At the HSE06 level, a (1 1 0) slab of tetragonal La₃Ag₂Zn (P4/mmm, no. 123) (film 10.6 angstroms in thickness) shows a work function Φ of 2.89 eV.
At the WC level, a 2D sheet of TaSnSSe₃ (remark: doubtful) shows a work function Φ of 5.28 eV.
At the PBEsol level, the (100) surface of MoCoNi2 (I4/mmm) (8.7 Å film) shows a work function Φ of 4.81 eV.
At the HISS level, a (1 0 0) slab of tetragonal Pt₄Zn₃Ga (I4/mmm, no. 139) (film 6.0 angstroms in thickness) shows a work function Φ of 4.68 eV.